Simulation summary

ZrNBr, P_{N} center in a sheet, 1 out of 8
functional: WC
remark: doubtful
ionisation energy: 6.01 eV